formula  space group  case  functional  remark  result
dried a-SiO2 with strained, exposed Si and 1.4 × 10¹⁴ free OH groups per cm²  -  band of the bend of OH bonded to Si (mixed with the Si-O stretch of OH bonded to Si; one mode per cell) at the reacting site before the step O-H* + HfCl4 → O-HfCl3* + HCl, 1.5 nm² surface cell  PBEsol  not checked against measurements; one small patch, and a learned potential made the glass; rough, from few k-points  integrated IR absorption intensity per cell, summed over both in-plane polarisations 280 km/mol
low-density a-InGaZnO4 model with ρ = 5.24 g·cm⁻³  -  O atom (of a hydroxyl; neighbours In at 2.22 Å (which has 5 O), In at 2.23 Å (6 O), In at 2.41 Å (3 O); H at 0.972 Å; 0.97 Å from the defect) at interstitial H (charge -1; as a hydroxyl; nearest metals In at 2.5 Å, In at 2.7 Å, Zn at 2.8 Å, In at 2.8 Å and In at 3.1 Å)  r2SCAN ΔSCF  a learned potential made the glass; metals trap two of the electrons, and in HSE06 such forms are almost never as stable as charge +1; includes a lasting rearrangement of the glass; without the cell's charged background, about 0.2 eV higher per unit of positive charge  O 1s XPS binding energy shift vs. the mean over O atoms in the defect-free film 1.47 eV
reaction Ru(cod)(CO)2* → Ru(cod)(CO)* + CO* on Ru(0001)  -  cod: 1,5-cyclooctadiene  rev-vdW-DF2  this method puts whole depositions too far uphill  reaction energy for separately adsorbed reactants and products -0.04 eV
monoclinic HfO2  P21/c, #14  aluminum-hydrogen pair (Al(Hf)–H(i)), charge -1, spin 1/2, about C1 symmetry, nucleus: Al with 6 O at 1.87 to 2.13 Å, part of the defect, 4.24 Å from the atom with the most spin  PBEsol on HSE06 geometries  this charge is never the stable one; the isotropic part lacks core polarization  ²⁷Al Fermi contact coupling A_iso 0.40 MHz; b(²⁷Al) = (A_∥ − A_iso)/2 0.09 MHz